Calculated properties

| Compound | Symmetry | Case | Theory | Remark | Result |
|---|---|---|---|---|---|
| monoclinic NiTlTe | C2/m | - | PBEsol | - | E_f -0.10 eV per atom |
| orthorhombic CsRb2CdF5 | Immm | - | PET-MAD-S 1.6 (machine-learned potential) | - | E_f -2.82 eV per atom |
| monoclinic C26H10F4S4 | P21/c | at 0.5 GPa | RS-DDH | - | computed band gap 3.29 eV |
| Pb3CdS2Se2 | R-3m | - | B3LYP | - | computed minimum direct energy gap 1.535 eV |
| orthorhombic K3TaSe3Te | Cmc21 | - | HSE06 | - | crystal density 3.897 g/cm3; average nearest-neighbour interatomic distance 2.770 Å; lattice constant a 10.66 Å; b 12.56 Å; length of lattice vector c 8.437 Å; average distance from the K site to the atoms in its nearest-neighbour shell 3.690 Å |
| La5SeP4 | R-3m | - | PET-MAD-S 1.6 (machine-learned potential) | - | bulk modulus 68 GPa |
| monoclinic C12H16CdN2S8 | C2/m | +1.6% biaxial strain in the (010) plane, other dimensions held | rVV10 | doubtful | m_h* (harmonic average over directions) 2.470 m₀ |
| orthorhombic Cr3C2 | Cmcm | +2.4% uniaxial strain along [010], other dimensions held | HLE17 | - | DOS within ~0.2 eV of E_F 0.873 states/eV per atom |
| rhombohedral CaZrNi2Sb2 | R3m | - | r2SCAN | - | lattice constant a 4.379 Å; length of lattice vector c 22.07 Å; crystal density 6.688 g/cm3; average nearest-neighbour interatomic distance 2.603 Å |
| tetragonal NbNi2Al3 | P4/mmm | - | SCAN | - | E_f -0.66 eV per atom |
| monoclinic AuCl3 | P21/c | +1% biaxial strain in the (001) plane | r2SCAN+D3(BJ) | - | electron effective mass m* 2.03 m₀ |
| MgZn5Se2Te4 | P3m1 | +2.4% biaxial strain in the (0001) plane | r2SCAN | - | volume per atom 28.3 Å³/atom |
| tetragonal InNbPt2 | P4/mmm | - | PBEsol | - | volume per atom 16.6 Å³/atom |
| NiAs-type MgS | P63/mmc | - | PET-OMAD-S (machine-learned potential) | - | Debye temperature from elastic wave velocities 506.1 K |
| orthorhombic Cu2ZnSiTe4 | Aem2 | - | HSE06 | doubtful: it includes the strain energy of another functional's geometry | E_f -0.23 eV per atom |
| monoclinic Cd3Hg3S2Te4 | Pm | - | PBEsol | - | volume per atom 31.2 Å³/atom |